Simulation summary

## Sc4Pd2CuGa in R-3m, neutral Cu-on-Ga antisite, 32-atom cell
MS-B86bl results
density of electronic states g(E) within roughly 0.4 eV on either side of the Fermi level: 0.615 states/eV per atom

## Pt2Sn4Ta2PSe15 in Cm, close pair
HISS results
density of electronic states g(E) within roughly 0.4 eV on either side of the Fermi level: 0.207 states/eV per atom

## VAgAl2 in P4/mmm, neutral Al-on-Ag antisite, 32-atom cell
DFT (PBEsol) results
density of electronic states g(E) within roughly 0.4 eV on either side of the Fermi level: 0.574 states/eV per atom

## Al6CuRu3 in Amm2, neutral missing Al atom (v_Al) (site 3 of 6), 30-atom cell
r²SCAN+rVV10 results
density of electronic states g(E) within roughly 0.4 eV on either side of the Fermi level: 0.346 states/eV per atom

## TiWHf2O8 in C2, substitutional S impurity at the O site (S_O) (next to 2 Hf and 1 W), 1 in 24
DFT (r2SCAN) results
remark: doubtful: the cells may differ in a second way, such as a distortion that only some of them made, so their differences needn't come from the stated change
density of electronic states g(E) within roughly 0.4 eV on either side of the Fermi level: 0.243 states/eV per atom
spin polarisation near the Fermi level: 75.65 %
largest atomic spin magnetic moment: 1.092 μ_B

## In3Zn3Sc2 in Pmmm, substitutional Lu impurity at the Sc site (Lu_Sc), 1 in 8
DFT (r2SCAN) results
density of electronic states g(E) within roughly 0.4 eV on either side of the Fermi level: 0.444 states/eV per atom

## Ag5Pt7 in Cm, substitutional Fe impurity at the Pt site (Fe_Pt) (site 5 of 7), 1 in 21
hybrid DFT (HSE06) results
density of electronic states g(E) within roughly 0.4 eV on either side of the Fermi level: 0.465 states/eV per atom
spin polarisation near the Fermi level: -24.35 %
largest atomic spin magnetic moment: 3.792 μ_B

## Ti3AlC in Pm-3m, Nb substituting for Al, 25% Nb
HSE03 results
density of electronic states g(E) within roughly 0.4 eV on either side of the Fermi level: 0.489 states/eV per atom

## AlNb2C MAX phase in P6_3/mmc, substitutional Re impurity at the Al site (Re_Al), 1 in 8
DFT (r2SCAN) results
density of electronic states g(E) within roughly 0.4 eV on either side of the Fermi level: 0.414 states/eV per atom

## BiSr5As2 in Fmmm, substitutional Ge impurity at the As site (Ge_As), 1 in 8
SOGGA11 results
density of electronic states g(E) within roughly 0.4 eV on either side of the Fermi level: 0.304 states/eV per atom

## Cu4Ba3P4 in P-3m1, substitutional Zr impurity at the Ba site (Zr_Ba) (site 2 of 2), 1 in 9
vdW-DF3-opt2 results
density of electronic states g(E) within roughly 0.4 eV on either side of the Fermi level: 0.364 states/eV per atom

## Zn9Ca2Sr in C2/m
r²SCAN+SOC results
density of electronic states g(E) within roughly 0.4 eV on either side of the Fermi level: 0.393 states/eV per atom

## Ga3Rh2Sr2 in C2/m, substitutional Cu impurity at the Rh site (Cu_Rh), 1 in 8
hybrid DFT (HSE06) results
remark: doubtful: the cells may differ in a second way, such as a distortion that only some of them made, so their differences needn't come from the stated change
density of electronic states g(E) within roughly 0.4 eV on either side of the Fermi level: 0.332 states/eV per atom

## Al10CuNiMo4 in Pmmm, neutral missing Mo atom (v_Mo) (site 2 of 3), 32-atom cell
DFT (PBEsol) results
density of electronic states g(E) within roughly 0.4 eV on either side of the Fermi level: 0.406 states/eV per atom

## Sn3Ge6Si in Cm, substitutional Sb impurity at the Sn site (Sb_Sn) (site 1 of 3), 1 in 9
DFT (r2SCAN) results
density of electronic states g(E) within roughly 0.4 eV on either side of the Fermi level: 0.186 states/eV per atom

## Ag3F8 in P2_1/c
DFT (PBEsol) results
density of electronic states g(E) within roughly 0.4 eV on either side of the Fermi level: 0.369 states/eV per atom

## Al2VTi4C3 in R3m, substitutional N impurity at the C site (N_C) (site 2 of 3), 1 in 12
HISS results
density of electronic states g(E) within roughly 0.4 eV on either side of the Fermi level: 0.271 states/eV per atom

## YNi4Zn8 in C2/m, Pt substituting for Ni, 1 in 8
DFT-LDA results
density of electronic states g(E) within roughly 0.4 eV on either side of the Fermi level: 0.509 states/eV per atom

## RhTi2 in I4/mmm, substitutional Sn impurity at the Ti site (Sn_Ti), 1 in 18
DFT (PBEsol) results
density of electronic states g(E) within roughly 0.4 eV on either side of the Fermi level: 0.687 states/eV per atom

## cubic BaFeO3 in Pm-3m
DFT-LDA results
density of electronic states g(E) within roughly 0.4 eV on either side of the Fermi level: 0.281 states/eV per atom
spin polarisation near the Fermi level: -21.61 %
largest atomic spin magnetic moment: 2.826 μ_B

## In4Cu3Ni5 in P2/m, substitutional Al impurity at the In site (Al_In) (next to 3 Cu and 7 Ni), 1 in 8
DFT-LDA results
density of electronic states g(E) within roughly 0.4 eV on either side of the Fermi level: 0.518 states/eV per atom

## Nb3TiZr2N6 in P3m1, neutral Ti on the Nb site (Ti_Nb) (site 2 of 3), 48-atom cell
HISS results
density of electronic states g(E) within roughly 0.4 eV on either side of the Fermi level: 0.268 states/eV per atom

## Sc2C in P-3m1, substitutional Pb impurity at the Sc site (Pb_Sc), 1 in 18
r²SCAN+SOC results
density of electronic states g(E) within roughly 0.4 eV on either side of the Fermi level: 0.673 states/eV per atom

## ZrCo2Si2 in I4/mmm, substitutional Cd impurity at the Co site (Cd_Co), 10% Cd
r²SCAN+rVV10+SOC results
density of electronic states g(E) within roughly 0.4 eV on either side of the Fermi level: 0.557 states/eV per atom

## HgIn2Te2 in P-1
DFT (PBEsol) results
density of electronic states g(E) within roughly 0.4 eV on either side of the Fermi level: 0.358 states/eV per atom

## In3CuIr2Mg3 in P-62m, substitutional Li impurity at the Mg site (Li_Mg), 1 in 9
HSE03 results
density of electronic states g(E) within roughly 0.4 eV on either side of the Fermi level: 0.328 states/eV per atom

## Fe10O11 in P-1
DFT (PBEsol) results
remark: not the ground state
density of electronic states g(E) within roughly 0.4 eV on either side of the Fermi level: 0.715 states/eV per atom
spin polarisation near the Fermi level: -60.64 %
largest atomic spin magnetic moment: 3.639 μ_B

## WGe2 in I4/mmm, substitutional Zr impurity at the W site (Zr_W), 1 in 9
r²SCAN+rVV10 results
density of electronic states g(E) within roughly 0.4 eV on either side of the Fermi level: 0.263 states/eV per atom

## Ni3FeCo4 in P-6m2
DFT (PBEsol) results
density of electronic states g(E) within roughly 0.4 eV on either side of the Fermi level: 1.035 states/eV per atom
spin polarisation near the Fermi level: -49.85 %
largest atomic spin magnetic moment: 2.480 μ_B
magnetocrystalline anisotropy per atom (positive favours an easy axis over an easy plane): 0.036 meV/atom
magnetocrystalline anisotropy constant K (K > 0 for an easy axis): 0.556 MJ/m³
orbital magnetic moment μL of the most magnetic species: 0.047 μ_B

## Cu4La2GeSb3 in P-4m2
hybrid DFT (HSE06) results
density of electronic states g(E) within roughly 0.4 eV on either side of the Fermi level: 0.142 states/eV per atom

## SnZnLa in P6_3/mmc, substitutional Ba impurity at the La site (Ba_La) (site 1 of 2), 1 in 12
DFT (PBEsol) results
density of electronic states g(E) within roughly 0.4 eV on either side of the Fermi level: 0.236 states/eV per atom

## Ru3NbSi2 in P4/mmm
DFT (r2SCAN) results
remark: doubtful
density of electronic states g(E) within roughly 0.4 eV on either side of the Fermi level: 0.503 states/eV per atom